DFT results

Within HSE06//r²SCAN+rVV10, the reaction S(surface) + O2(g) → 2 O(surface) + 1/2 S2(g) on single-layer MoS<sub>2</sub> sheet with 0.7 sulfur atoms removed per square nanometer and 2 O put in place of each (simulation cell with a 1.40 nm² cross-section parallel to the surface) (remark: not checked against measurements) is found to have a ΔE<sub>r</sub> averaged over coverage from 0 to this value of -0.62 eV. The reaction O(surface) + 1/2 S2(g) → S(surface) + 1/2 O2(g) on initially bare (-111) surface of monoclinic HfO<sub>2</sub> with sulfur replacing 10.7 oxygen atoms per square nanometer (simulation cell with a 1.31 nm² cross-section parallel to the surface) was studied in HSE06//r²SCAN+rVV10 (remark: not checked against measurements; a rebuilt layer, which a real surface needn't reach), where its ΔE<sub>r</sub> averaged over coverage from 0 to this value equals 2.16 eV. The reaction HI(g) → I(surface) + 1/2 H2(g) on initially bare Al(111), after adsorbing 3.6 I per nm² (0.83 nm² cell) was studied in RPBE//r²SCAN+rVV10 (remark: r2SCAN+rVV10 missed its lab check), where its ΔE<sub>r</sub> averaged over coverage from 0 to this value equals -0.98 eV. The reaction HF(g) → HF(surface, split or whole) on F-containing amorphous SiO<sub>2</sub> (restructured, HF uptake of 2.8 molecules nm⁻²) (simulation cell with a 1.45 nm² cross-section parallel to the surface) was studied in r²SCAN+rVV10 (remark: not checked against measurements; a rebuilt layer, which a real surface needn't reach; one patch of a glass that a learned potential made), where its ΔE<sub>r</sub> averaged over coverage from 0 to this value equals -0.79 eV and its mean energy change of the reaction on going from 1.4 nm⁻² to this coverage equals -0.65 eV.